First-principles data

PBE run on KBeAs (P6₃/mmc) finished: calculated minimum direct band gap = 1.03 eV